Simulation summary

Mn2AgAuCu2Al2 (P-4m2); LDA (remark: doubtful: it includes the strain energy of another functional's geometry); energy of mixing from MnAuCuAl and MnAgCuAl in the F-43m structure 1.375 meV/atom